Within r2SCAN, monoclinic RhRu2Ni2 [#12] is found to have a bare Drude plasma energy of 4.81 eV, a minimum unscreened ħω_p over polarizations of 3.97 eV, a lowest-energy plasmon of 9.44 eV, a localised surface plasmon Q factor (−ε_1/ε_2) for 633 nm light of 0.73, an α_s (opaque sample) of 22 % and a VLT (10 nm film) of 8 %.
cubic Mn4WTa [#216] was studied in r2SCAN, where its Re ε_r at 633 nm wavelength equals -0.43 and its imaginary relative permittivity (2nk) at 633 nm equals 33.
orthorhombic C6H8Cl8N4Pt [#58] was studied in r2SCAN+rVV10, where its formation enthalpy equals -0.4 eV per atom.
orthorhombic VF5 [#19] was studied in r2SCAN+rVV10, where its elastic stiffness constant C11 equals 35.4 GPa, its elastic stiffness constant C12 equals 6.1 GPa, its elastic stiffness constant C13 equals 7.5 GPa, its elastic stiffness constant C22 equals 32.9 GPa, its elastic stiffness constant C23 equals 7.1 GPa and its elastic stiffness constant C33 equals 29.6 GPa.
Within r2SCAN, orthorhombic BiSc4As2 [#63] is found to have a minimum scandium–arsenic bond distance d_min of 2.63 Å and a minimum scandium–bismuth bond distance d_min of 2.98 Å.
Within r2SCAN, orthorhombic In6IrSr [#51] is found to have an average QTAIM atomic volume of Sr of 21.2 Å3, an average QTAIM atomic volume of Ir of 23.7 Å3 and an average QTAIM atomic volume of In of 25.6 Å3.
La(SeO3)F [P21/c] was studied in r2SCAN shifted to the HSE06 gap, where its long-wavelength refractive index equals 1.82, its ε_∞ equals 3.33, its RI at 589 nm equals 1.85, its static electronic birefringence equals 0.156, its birefringence (λ = 589 nm) equals 0.166 and its ν_d equals 44.
Ca2Ta2O7 [C2/m] was studied in r2SCAN, where its modulus of rigidity (G) equals 32.3 GPa, its E equals 87.3 GPa, its Poisson ratio equals 0.35, its crystal density equals 5.22 g cm⁻³, its incompressibility K equals 90.6 GPa and its universal anisotropy index A^U equals 1.5.